Within optB86b-vdW, a bilayer of α-In2Se3-type In2S3 (fourfold side down) on α-In2Se3-type In2S3 (fourfold side up) in AcBbA AbBcA stacking (biaxial strain of +4%, stacking sequence read from the bottom up, capital letters denote anions) (remark: not checked against measurements) is found to have a total energy with respect to the AcBbA BcCaB configuration of 118.86 meV per unit cell and an interlayer spacing d (between the facing atomic planes) of 3.740 Å.
Within rev-vdW-DF2, a bilayer of α-In2Se3-type Al2Te3 (fourfold side down) on α-In2Se3-type Al2Te3 (fourfold side up) in AcBbA AbBcA stacking (sites lettered from the bottom, anions in capitals) (remark: not checked against measurements; sensitive to the choice of valence shells) is found to have a total energy with respect to the AcBbA BcCaB configuration of 87.68 meV per unit cell and an interlayer spacing d (between the facing atomic planes) of 4.230 Å.